DFT results

scheelite-type potassium pertechnetate (space group I41/a) by r2SCAN => gap slope with pressure -43.1 meV/GPa, calculated gap slope with log volume 1.08 eV, calculated least direct gap slope with log volume 1.08 eV, hydrostatic bulk modulus 25.1 GPa
MoNdBa2O6 (space group C2/m) by r²SCAN+U (remark: 4f levels left out; 4f moments left out) => gap slope with pressure -8.8 meV/GPa, calculated gap slope with log volume 1.18 eV, calculated least direct gap slope with log volume 0.66 eV, log moment slope with log volume 0.34, hydrostatic bulk modulus 135 GPa
P4O6 (phosphorus trioxide) (space group P21/m) by r²SCAN+rVV10 => gap slope with pressure -131 meV/GPa, calculated gap slope with log volume 1.54 eV, calculated least direct gap slope with log volume 1.25 eV, hydrostatic bulk modulus 11.8 GPa
GaCs2H3P4O14 (space group P21/c) by r2SCAN => gap slope with pressure 155 meV/GPa, calculated gap slope with log volume -4.47 eV, calculated least direct gap slope with log volume -4.47 eV, hydrostatic bulk modulus 28.8 GPa
Pr3Si6N11 (space group P4bm) by r2SCAN (remark: 4f levels left out) => gap slope with pressure 2.1 meV/GPa, calculated gap slope with log volume -0.35 eV, calculated least direct gap slope with log volume -0.35 eV, hydrostatic bulk modulus 162 GPa
Fe2Ge3 (space group P-4c2) by r2SCAN => gap slope with pressure 25.6 meV/GPa, calculated gap slope with log volume -2.77 eV, calculated least direct gap slope with log volume -2.45 eV, log moment slope with log volume 2.84, hydrostatic bulk modulus 108 GPa
C12H8Cl2CoN4S2 (space group P-1) by r²SCAN+rVV10 => gap slope with pressure -84.1 meV/GPa, calculated gap slope with log volume 1.15 eV, calculated least direct gap slope with log volume 1.03 eV, log moment slope with log volume 0.05, hydrostatic bulk modulus 13.7 GPa
Sr6V9O2S22 (space group P-1) by r2SCAN => gap slope with pressure 10.1 meV/GPa, calculated gap slope with log volume -0.51 eV, calculated least direct gap slope with log volume -0.57 eV, log moment slope with log volume 0.38, hydrostatic bulk modulus 50.6 GPa
Mn2Ca11N10 (space group Cm) by r2SCAN => gap slope with pressure -10.6 meV/GPa, calculated gap slope with log volume 0.64 eV, calculated least direct gap slope with log volume 0.64 eV, log moment slope with log volume 0.16, hydrostatic bulk modulus 60.0 GPa
CeRbS2 (space group R-3m) by r²SCAN+rVV10 => gap slope with pressure -103 meV/GPa, calculated gap slope with log volume 4.41 eV, calculated least direct gap slope with log volume 4.35 eV, log moment slope with log volume 0.08, hydrostatic bulk modulus 42.6 GPa
V2CoBaNa2O8 (space group P-3) by r²SCAN+U => gap slope with pressure -30.9 meV/GPa, calculated gap slope with log volume 2.44 eV, calculated least direct gap slope with log volume 2.38 eV, log moment slope with log volume -0.03, hydrostatic bulk modulus 79.1 GPa
C10H11CdNO8 (space group P-1) by r²SCAN+rVV10 => gap slope with pressure -169 meV/GPa, calculated gap slope with log volume 3.99 eV, calculated least direct gap slope with log volume 3.92 eV, hydrostatic bulk modulus 23.6 GPa
C4H11GaN2S2 (space group P21/c) by r²SCAN+rVV10 => gap slope with pressure 79.2 meV/GPa, calculated gap slope with log volume -1.58 eV, calculated least direct gap slope with log volume -1.39 eV, hydrostatic bulk modulus 20.0 GPa
LaAs2 (lanthanum diarsenide) (space group P21/c) by r²SCAN+rVV10 => gap slope with pressure -20.3 meV/GPa, calculated gap slope with log volume 1.38 eV, calculated least direct gap slope with log volume 0.86 eV, hydrostatic bulk modulus 68.0 GPa
AlAgTeS (space group Cc) by r²SCAN+rVV10 => gap slope with pressure 62.8 meV/GPa, calculated gap slope with log volume -3.68 eV, calculated least direct gap slope with log volume -3.68 eV, hydrostatic bulk modulus 58.7 GPa
MgTaNbO6 (space group P-31c) by r2SCAN => gap slope with pressure -15.6 meV/GPa, calculated gap slope with log volume 1.94 eV, calculated least direct gap slope with log volume 1.36 eV, hydrostatic bulk modulus 125 GPa
OsN5H12OCl3 (space group I4mm) by r²SCAN+rVV10 => gap slope with pressure -41.0 meV/GPa, calculated gap slope with log volume 0.82 eV, calculated least direct gap slope with log volume 0.83 eV, hydrostatic bulk modulus 19.9 GPa
In5CuSe8 (space group C2) by r²SCAN+rVV10 => gap slope with pressure 22.6 meV/GPa, calculated gap slope with log volume -0.81 eV, calculated least direct gap slope with log volume -0.81 eV, hydrostatic bulk modulus 35.8 GPa
W2EuKO8 (space group C2/c) by r2SCAN => gap slope with pressure 21.1 meV/GPa, calculated gap slope with log volume -1.85 eV, calculated least direct gap slope with log volume -2.27 eV, log moment slope with log volume 0.15, hydrostatic bulk modulus 87.5 GPa
ZrOS (zirconium oxysulfide) (space group P213) by r2SCAN => gap slope with pressure -5.3 meV/GPa, calculated gap slope with log volume 0.76 eV, calculated least direct gap slope with log volume -0.31 eV, hydrostatic bulk modulus 143 GPa
Mn3Al2Si3O12 (space group Ia-3d) by r²SCAN+U => gap slope with pressure 25.4 meV/GPa, calculated gap slope with log volume -4.53 eV, calculated least direct gap slope with log volume -4.61 eV, log moment slope with log volume 0.05, hydrostatic bulk modulus 179 GPa; vs experiment: bulk modulus 172.3 GPa (spessartine, from measured single-crystal elastic constants)
SrBaSi (space group Pnma) by r2SCAN => gap slope with pressure -56.3 meV/GPa, calculated gap slope with log volume 1.63 eV, calculated least direct gap slope with log volume 1.63 eV, hydrostatic bulk modulus 29.0 GPa
AlGaZnF6 (space group P312) by r2SCAN => gap slope with pressure -161 meV/GPa, calculated gap slope with log volume 6.29 eV, calculated least direct gap slope with log volume 5.86 eV, hydrostatic bulk modulus 39.2 GPa
SeO2 (selenium dioxide) (space group Cc) by r²SCAN+rVV10 => gap slope with pressure -107 meV/GPa, calculated gap slope with log volume 1.90 eV, calculated least direct gap slope with log volume 0.92 eV, hydrostatic bulk modulus 17.8 GPa